First-principles data

RhAl intermetallic (Pm-3m), unsupported (110) film with a thickness of 2.95 nm, made, 14 ML thick / r2SCAN / N(EF) 0.245 states/(eV atom)
cobalt silicide (CoSi2) (Fm-3m), unsupported (100) film with a thickness of 0.71 nm, made, 5 atomic planes, Si termination on each side, ordered H adsorption on the top surface at 7.1 atoms nm⁻² / r2SCAN / density of states at the Fermi energy per conductor atom 0.307 states/(eV atom)
platinum silicide (PtSi) (Pnma), randomly located oxygen interstitial defects (O_i), c = 3.0/100 per lattice site / r²SCAN on PBEsol geometries (remark: the perfect host distorts too; many defects may have changed form on relaxing) / N(EF) 0.21 states/(eV atom)
Cu (Fm-3m), unsupported (100) film with a thickness of 3.04 nm, made, 17 ML thick / r2SCAN / N(EF) 0.295 states/(eV atom)